When Pt2CuGa (P4/mmm) is calculated with r²SCAN, the net moment is 0.00 μB/atom.